First-principles data

Task: estimate the HSE06 hybrid DFT result for Ca2ZnWO6 in I4/m, no. 87.
Answer: atomic volume 12 Å³ per atom

Q: What does r2SCAN+rVV10 give for half-Heusler TaFeSb?
A: The electron effective mass is 0.35 m₀.